Formula & Symmetry & Case & Functional & Theoretical energy gap [eV] & observed \\
\hline
wurtzite AlN & - & under biaxial strain of +2% in the (0001) plane, other dimensions fixed & HSE06@PBE & 5.06 & unstrained AlN (wurtzite, P63mc): band gap = 6.2 eV (298 K) \\
zinc-blende CdTe & - & +1.5% biaxial strain parallel to (001) & DFT-PBEsol & 0.54 & unstrained CdTe (zinc blende, F-43m): band gap = 1.5 eV \\
antiperovskite Ca$_3$NSb & - & +1.6% strain applied along the [001] axis & GW (G₀W₀@PBE) & 1.11 & - \\
BaSr3 & Fm-3m & - & PBE+D3 & 0.00 & - \\
Al$_2$CuIr & P4/mmm & lattice fixed to that of NiCuAl$_2$ & WC & 0.00 & - \\
GeSi$_3$ & P3m1 & - & DFT-HSE06 & 0.98 & - \\
antifluorite Rb$_2$Te & Fm$\bar{3}$m & - & DFT (LDA) & 1.81 & Rb2Te (phase not stated): band gap = 3.3 eV \\
La$_2$S$_3$ & P$\bar{3}$m1 & - & DFT-PBE & 2.21 & La2S3 (phase not stated): band gap = 2.7 eV \\
In$_3$Ag & P$\bar{3}$m1 & - & PBE+D3(BJ) & 0.00 & - \\
SiSe$_2$ & P3$_2$21 & - & HSE06@PBE & 2.30 & SiSe2 (phase not stated): band gap = 2.4 eV \\
fluorite-type SrCl2 & Fm-3m & +3% biaxial strain in the (001) plane, other dimensions held & DFT-PBEsol & 4.91 & unstrained SrCl2 (Fm-3m): band gap = 7.5 eV \\
greenockite (CdS) & - & under biaxial strain of +1.5% in the (0001) plane, other dimensions fixed & PBE0@PBE & 2.76 & unstrained CdS (P63mc): band gap = 2.42 eV (bulk) \\
rock-salt CaS & Fm$\bar{3}$m & at a pressure of 4 GPa & DFT-HSE06 & 3.38 & CaS (Fm-3m) at ambient pressure: band gap = 4.4 eV \\
AlRh & P3m1 & - & DFT-r2SCAN & 0.00 & - \\
tetragonal BaO2 & I4/mmm & +3% shear strain between [110] and [001] & DFT (LDA) & 2.05 & - \\
K$_2$Te & Fm$\bar{3}$m & +2% biaxial strain parallel to (001) & DFT-HSE06 & 2.81 & - \\